DFT results

Crystal  Symmetry  System  Functional  Remark  Result
PuGe2  C2/c  +2.25% uniaxial strain along [001]  r²SCAN  -  near-Fermi-level density of states (DOS, window half-width ≈ 0.4 eV) 1.004 states/eV per atom; maximum local spin moment 5.077 μB; E_strain 2.226 meV per atom; uniaxial normal stress (compression negative) 1.417 GPa
orthorhombic Co3 Ge1 Ni3 Si5  Pmm2, orthorhombic  -0.5% isotropic strain within the (001) plane  GGA-PBEsol  -  near-Fermi-level density of states (DOS, window half-width ≈ 0.4 eV) 0.415 states/eV per atom; spin polarisation near the Fermi level -19.48 %; maximum local spin moment 0.466 μB; E_strain 0.675 meV per atom; average in-plane stress (tensile positive) -1.880 GPa
In3Ga3PSb5  Pmm2  -3.6% biaxial strain in the (001) plane  GGA-PBEsol  -  near-Fermi-level density of states (DOS, window half-width ≈ 0.4 eV) 0.370 states/eV per atom; E_strain 14.88 meV per atom; average in-plane stress (tensile positive) -2.547 GPa
tetragonal Ca1 Mn1 Ru1 Si2  I-4m2, tetragonal  spin-parallel state  HISS  -  near-Fermi-level density of states (DOS, window half-width ≈ 0.4 eV) 0.302 states/eV per atom; spin polarisation near the Fermi level -17.23 %; maximum local spin moment 3.771 μB
Ru6In5Sn  Cmmm  +2% biaxial strain in the (001) plane  GGA-PBEsol  -  near-Fermi-level density of states (DOS, window half-width ≈ 0.4 eV) 0.973 states/eV per atom; E_strain 9.860 meV per atom; average in-plane stress (tensile positive) 4.930 GPa
monoclinic Ag2 In1 Sn1  P2_1/m, monoclinic  -  r²SCAN  -  near-Fermi-level density of states (DOS, window half-width ≈ 0.4 eV) 0.325 states/eV per atom
Cu4S3  I41/amd  -  MS-B86bl  doubtful: the average over energy may be far from the value at the Fermi level itself, and can even change the other way  near-Fermi-level density of states (DOS, window half-width ≈ 0.4 eV) 0.416 states/eV per atom
cubic Cu1 O3 V1  Im-3, cubic  biaxially strained by -3% in the (001) plane, cell otherwise fixed  BEEF-vdW  -  near-Fermi-level density of states (DOS, window half-width ≈ 0.4 eV) 0.462 states/eV per atom
RuCo3NiAg3  P1  P1 order with 47% unlike pairs  GGA-PBEsol  -  near-Fermi-level density of states (DOS, window half-width ≈ 0.4 eV) 1.079 states/eV per atom; spin polarisation near the Fermi level -52.18 %; maximum local spin moment 1.815 μB; relative energy vs. the P1 ordering with 40% heteroatomic pairs 9.207 meV per atom
tetragonal Hg1 In1 Pd10 Se2  I4/mmm, tetragonal  +2% isotropic strain within the (001) plane  OFR2  -  near-Fermi-level density of states (DOS, window half-width ≈ 0.4 eV) 0.388 states/eV per atom
trigonal C2 Ga2 Mn3 Nb1  P3m1, trigonal  ↑↓↑↓ spin stacking of (11-20) planes  SOGGA  -  near-Fermi-level density of states (DOS, window half-width ≈ 0.4 eV) 0.803 states/eV per atom; maximum local spin moment 1.748 μB
monoclinic Co6 Cr8 Pd1 Pt1  P2/m, monoclinic  in the Ti8Co6PdPt lattice  r²SCAN  -  near-Fermi-level density of states (DOS, window half-width ≈ 0.4 eV) 1.110 states/eV per atom; spin polarisation near the Fermi level 67.50 %; shear modulus (VRH average) 56.35 GPa; aggregate Young's modulus Y (VRH) 139.6 GPa; maximum local spin moment 2.759 μB; Poisson's ratio from the Hill-averaged bulk and shear moduli 0.238
Al3Sb2As  Cmcm  +1.2% uniaxial strain along [001]  r²SCAN  -  near-Fermi-level density of states (DOS, window half-width ≈ 0.4 eV) 0.306 states/eV per atom; E_strain 1.006 meV per atom; uniaxial normal stress (compression negative) 1.087 GPa
orthorhombic Co1 Fe2 Ge8 Ni1  Immm, orthorhombic  biaxially strained by +1.6% in the (010) plane, cell otherwise fixed  r²SCAN  -  near-Fermi-level density of states (DOS, window half-width ≈ 0.4 eV) 0.281 states/eV per atom; spin polarisation near the Fermi level 29.75 %; maximum local spin moment 1.083 μB
orthorhombic C2 Ge1 Si3  C222, orthorhombic  3 GPa  DFT-LDA  -  near-Fermi-level density of states (DOS, window half-width ≈ 0.4 eV) 0.107 states/eV per atom
rhombohedral Al6 Hf1 Y3 Zn2  R3m, rhombohedral  in the HfSc3Zn2Al6 lattice  GGA-PBEsol  -  near-Fermi-level density of states (DOS, window half-width ≈ 0.4 eV) 0.586 states/eV per atom